{"formula": "Ni6PtGe4", "sg": "P3m1", "xc": "GGA-PBEsol", "cell volume per atom [A^3/atom]": 12.9}
{"formula": "LaHBrI", "sg": "P-3m1", "case": "on the lattice of YHBrI", "xc": "GW (G0W0 from HSE06)", "theoretical direct gap E_g,dir [eV]": 4.905}
{"formula": "PdCaSi₂Ge", "sg": "#107", "case": "using the CaPdGa₂Ge cell parameters", "xc": "HSE", "theoretical bandgap energy [eV]": 0.00}
{"formula": "GaYN₂", "sg": "#166", "xc": "evGW0@r2SCAN", "theoretical bandgap energy [eV]": 2.22}